Computed values

| compound | symmetry | case | expt. | functional | remark | result |
|---|---|---|---|---|---|---|
| tetragonal BaSrCuScO3Se | P4/nmm | - | - | HSE06+D3 | - | magnetization M 0.0 Bohr magnetons per atom |
| orthorhombic BaLu2S4(111) slab | Pnma | - | - | r2SCAN+rVV10 | - | E_surf 1.0 J/m² |
| tetragonal Cs2K2Mg3F10 | I4/mmm | - | - | r2SCAN | - | calculated band gap 7.4 eV |
| hexagonal LiTi2SiO2 | P63/mmc | - | - | r2SCAN | - | magnetization M 0.0 Bohr magnetons per atom |
| tetragonal AgCu4O5 | I4/m | face: (0 0 1) | - | a learned potential, on slabs that it relaxed and DFT didn't | - | ⟨γ⟩_Wulff (MLIP-relaxed slabs, not DFT-relaxed) 0.57 J/m²; Wulff area fraction of the main facet family from slabs relaxed with a machine-learning potential but not with DFT 48 %; flatness of the Wulff construction from slabs optimized with a machine-learned interatomic potential and not with DFT 2.33; elongation of the equilibrium crystal shape from slabs relaxed with a machine-learned potential rather than DFT 1; sphericity Ψ of the Wulff construction from slabs optimized with a machine-learned interatomic potential and not with DFT 0.80; Wulff area fraction of {001} from slabs relaxed with a machine-learned potential and not with DFT 48 % |
| rhombohedral Be4BPS4 | R3m | - | - | r2SCAN | - | ΔEf -1.0 eV per atom |
| triclinic In7GeCAs7S32 | P1 | - | - | r2SCAN | - | shear modulus 12 GPa; modulus of elasticity 30 GPa |
| monoclinic Cu2ZnSnTe2Se2 | C2 | - | - | r2SCAN+rVV10 | - | B0 60 GPa |
| trigonal K2Ba3F8 | P-3m1 | - | - | HSE06 | - | calculated band gap 7.6 eV |
| hexagonal CsRbPt | P63/mmc | - | - | r2SCAN+rVV10 | - | magnetization M 0.0 Bohr magnetons per atom |
| orthorhombic Ga4Sb2O9 | Pbam | - | - | HSE06 | - | magnetization M 0.0 Bohr magnetons per atom |
| Hf5N6 | P-3m1 | (0001) surface | - | r2SCAN | on (0001), O next to Hf, H to Hf and N | energy barrier for H2O dissociation from the molecularly adsorbed state (r²SCAN) 0.40 eV; r²SCAN transition state energy for dissociative chemisorption of H2O -0.09 eV |
| monoclinic HgV2TeO8 | P21/c | - | - | r2SCAN | - | ΔEf -1.8 eV per atom |
| hexagonal NaNi2SbAs2 | P63/mmc | - | - | r2SCAN | - | calculated band gap 0.0 eV |
| monoclinic Cu11Au7Si2(100) slab | C2 | - | - | r2SCAN | - | E_surf 1.2 J/m² |
| triclinic Sc4Cr5MoO24 | P1 | - | - | HSE06 | - | calculated band gap with SOC 3.17 eV |
| Tl2Ti2O5 | C2/m | - | - | r2SCAN | - | atomic volume 16 Å³ per atom |
| CoSn-type NiIn | - | - | - | r2SCAN | - | atomic volume 17 Å³ per atom |
| tetragonal Cs3Sr2F7 | I4/mmm | - | - | r2SCAN+rVV10 | - | calculated direct gap Eg^dir 6.65 eV |
| 2H-tungsten disulfide | P63/mmc | - | band gap = 1.35 eV (2H, bulk) | HSE06 | - | calculated band gap 1.6 eV |
| hexagonal Ta2NbC2S | P63/mmc | - | - | r2SCAN | - | atomic volume 13 Å³ per atom |
| rhombohedral Li2MnTe2 | R3m | - | - | r2SCAN | - | mass density 3.98 g/cc; cohesive energy 3.03 eV per atom |
| cubic Hg2Ni2O7 | Fd-3m | - | - | r2SCAN | - | atomic volume 11 Å³ per atom |
| orthorhombic copper(II) chromate (CuCrO4) | Cmcm | - | - | r2SCAN+U | - | atomic volume 12 Å³ per atom |